Crystal  Symmetry  System  Method  Remark  Cell volume per atom [Å3/atom]
Ag7Ni2Sn2Sb  P-3m1  at 12 GPa  r2SCAN meta-GGA  -  16.1
Ga4GeO4  Cmc21  -  r2SCAN meta-GGA  -  16.9
trigonal ZrHf₃Se₃Te₅  No. 156  P = 2 GPa  optPBE-vdW  -  27.9
orthorhombic Al₂Ni₂RhCu  No. 38  -  r2SCAN meta-GGA  -  12.2
tetragonal LaCaSe₂  No. 123  +1.5% equibiaxial strain in (001)  HSE06 hybrid DFT  -  28.0
tetragonal Pb₄CdSe₅  No. 139  +1% equibiaxial strain in (110)  r2SCAN meta-GGA  -  28.9
cubic AgPdAu₂  No. 225  -  GGA-PBEsol  -  16.3
tetragonal scandium niobate  No. 141  -  r2SCAN meta-GGA  -  13.1
monoclinic Fe₂V₃  No. 12  -  r2SCAN+rVV10  -  11.7
orthorhombic Hg₃BeSeTe₃  No. 38  P = 3 GPa  MS2  -  28.1
Hf6SnBi2  P-62m  +3% uniaxial strain along [0001]  GGA-PBEsol  -  22.6
Ti2V2Si2C  Cm  at 12 GPa  PET-OMAD-S (machine-learned potential)  -  12.1
orthorhombic CoZrGe  No. 62  +0.5% equibiaxial strain in (001)  GGA-PBEsol  -  15.1
triclinic Si₆H₁₆O₄P₂  No. 2  -  SevenNet-0+D3(BJ) (machine-learned potential)  doubtful: it relaxed to a cell whose proportions differ from the given one's by over 8%  11.6
trigonal Pt₅S₂Se₄Te₄  No. 156  -  rev-vdW-DF2  -  21.6
CH3SiNO  Pnma  at 2 GPa  HSE06+D3(BJ)  -  10.7